Calculated properties

r²SCAN+rVV10 gives tetragonal HfO<sub>2</sub> (101) covered by cubic Rh (111) (remark: this method failed a lab check: work of separation) a work of separation of 1.57 J m-2.
r²SCAN+rVV10 predicts that orthorhombic V<sub>2</sub>B<sub>3</sub> (111) covered by cubic LaMg (110) has a work of separation of 2.90 J m-2, a minimum atom–atom distance between film and substrate of 2.27 Å and a work function of LaMg minus that of V<sub>2</sub>B<sub>3</sub> of -1.46 eV.
r²SCAN+rVV10 predicts that hexagonal MoSe<sub>2</sub> (0001) covered by tetragonal ZrSiO<sub>4</sub> (100) has a work of separation of 0.38 J m-2, a minimum atom–atom distance between film and substrate of 3.02 Å and an interfacial dipole shift of 0.20 eV.
r²SCAN+rVV10 predicts that orthorhombic Ca<sub>2</sub>SiO<sub>4</sub> (100) covered by orthorhombic Y<sub>4</sub>C<sub>5</sub> (010) (remark: this method failed a lab check: work of separation) has a work of separation of 1.47 J m-2.